At the PBEsol level, rhombohedral SnPbAg₂Cl₆ (R3) shows a bulk modulus B0 of 29 GPa. According to PBEsol, orthorhombic CuScBaSe₃ (Cmcm) has a bulk modulus B0 of 56 GPa. According to r2SCAN, CaMg2Hg3O6 (C2/m) has a bulk modulus B0 of 95 GPa. At the MACE-MPA-0 (machine-learned potential) level, orthorhombic Al₄CuRu₄Nb (Amm2) shows a bulk modulus B0 of 201 GPa. At the MACE-MPA-0 (machine-learned potential) level, Ba2CaPbSe4 (P2/m) shows a bulk modulus B0 of 41 GPa. According to HSE06, cubic SnTiBa₂O₆ (Fm3̄m) has a bulk modulus B0 of 173 GPa. At the HSE06 level, monoclinic In₅Zn₂Zr₄ (P2/m) shows a bulk modulus B0 of 97 GPa. According to r2SCAN, monoclinic BiIn₂LaSe₄ (P2/m) has a bulk modulus B0 of 37 GPa.